Simulation summary

BiSbTe3 (space group R3m)
functional: rev-vdW-DF2
density: 7.01 g cm⁻³
energy above the lowest-energy combination of other phases: 1 meV per atom